When LiNiZnGa in F-43m is calculated with r²SCAN, the intraband plasma frequency is 7.90 eV, the Fermi velocity v_F (rms) is 9.53 ×10⁵ m/s and the figure of merit ρ_0λ is 7.59 ×10⁻¹⁶ Ω m².
We ran r²SCAN on monoclinic Al2La4S in #12 and found that its intraband plasma frequency is 2.25 eV, its Fermi velocity v_F (rms) is 2.83 ×10⁵ m/s, its figure of merit ρ_0λ is 29.2 ×10⁻¹⁶ Ω m², its ω_p,min is 1.95 eV, its largest principal value of ω_p is 2.47 eV and its ρλ along the most favorable axis is 24.0 ×10⁻¹⁶ Ω m².
When tetragonal Pd4Pt2Sr in #139 is calculated with r²SCAN, the intraband plasma frequency is 4.67 eV, the Fermi velocity v_F (rms) is 3.66 ×10⁵ m/s, the figure of merit ρ_0λ is 10.0 ×10⁻¹⁶ Ω m², the ω_p,min is 4.27 eV, the largest principal value of ω_p is 5.39 eV and the ρλ along the most favorable axis is 8.84 ×10⁻¹⁶ Ω m².
We ran r²SCAN on tetragonal BCu2In2Pt4 in #139 and found that its intraband plasma frequency is 5.46 eV, its Fermi velocity v_F (rms) is 6.39 ×10⁵ m/s, its figure of merit ρ_0λ is 12.9 ×10⁻¹⁶ Ω m², its ω_p,min is 4.88 eV, its largest principal value of ω_p is 6.47 eV and its ρλ along the most favorable axis is 10.5 ×10⁻¹⁶ Ω m².
When HfCu5Zn7 in Imm2 is calculated with r²SCAN, the intraband plasma frequency is 4.56 eV, the Fermi velocity v_F (rms) is 5.01 ×10⁵ m/s, the figure of merit ρ_0λ is 12.8 ×10⁻¹⁶ Ω m², the ω_p,min is 4.35 eV, the largest principal value of ω_p is 4.95 eV and the ρλ along the most favorable axis is 11.7 ×10⁻¹⁶ Ω m².
We ran r²SCAN on orthorhombic Au2InSr6 in #71 and found that its intraband plasma frequency is 1.70 eV, its Fermi velocity v_F (rms) is 2.46 ×10⁵ m/s, its figure of merit ρ_0λ is 47.0 ×10⁻¹⁶ Ω m², its ω_p,min is 1.32 eV, its largest principal value of ω_p is 2.11 eV and its ρλ along the most favorable axis is 35.1 ×10⁻¹⁶ Ω m².
When tetragonal PtRhRu in #107 is calculated with r²SCAN, the intraband plasma frequency is 7.71 eV, the Fermi velocity v_F (rms) is 6.19 ×10⁵ m/s, the figure of merit ρ_0λ is 5.32 ×10⁻¹⁶ Ω m², the ω_p,min is 6.20 eV, the largest principal value of ω_p is 8.36 eV and the ρλ along the most favorable axis is 4.43 ×10⁻¹⁶ Ω m².
We ran r²SCAN on rhombohedral CuS3Se4Y8 in #166 and found that its intraband plasma frequency is 3.13 eV, its Fermi velocity v_F (rms) is 3.80 ×10⁵ m/s, its figure of merit ρ_0λ is 22.2 ×10⁻¹⁶ Ω m², its ω_p,min is 2.95 eV, its largest principal value of ω_p is 3.22 eV and its ρλ along the most favorable axis is 20.6 ×10⁻¹⁶ Ω m².
We ran r²SCAN on Y4Pt3Cu in Pm and found that its intraband plasma frequency is 3.37 eV, its Fermi velocity v_F (rms) is 3.95 ×10⁵ m/s, its figure of merit ρ_0λ is 18.1 ×10⁻¹⁶ Ω m², its ω_p,min is 2.71 eV, its largest principal value of ω_p is 3.75 eV and its ρλ along the most favorable axis is 14.9 ×10⁻¹⁶ Ω m².
When SrCaRuO4 in I4mm is calculated with r²SCAN, the intraband plasma frequency is 2.50 eV, the Fermi velocity v_F (rms) is 3.73 ×10⁵ m/s, the figure of merit ρ_0λ is 31.9 ×10⁻¹⁶ Ω m², the ω_p,min is 0.64 eV, the largest principal value of ω_p is 3.03 eV and the ρλ along the most favorable axis is 22.1 ×10⁻¹⁶ Ω m².
When orthorhombic CrNiRh2 in #47 is calculated with r²SCAN, the intraband plasma frequency is 5.01 eV, the Fermi velocity v_F (rms) is 3.35 ×10⁵ m/s, the figure of merit ρ_0λ is 7.13 ×10⁻¹⁶ Ω m², the ω_p,min is 4.37 eV, the largest principal value of ω_p is 5.84 eV and the ρλ along the most favorable axis is 5.53 ×10⁻¹⁶ Ω m².
We ran r²SCAN on tetragonal BiSc5Sn2 in #140 and found that its intraband plasma frequency is 2.07 eV, its Fermi velocity v_F (rms) is 2.21 ×10⁵ m/s, its figure of merit ρ_0λ is 28.1 ×10⁻¹⁶ Ω m², its ω_p,min is 1.70 eV, its largest principal value of ω_p is 2.23 eV and its ρλ along the most favorable axis is 25.6 ×10⁻¹⁶ Ω m².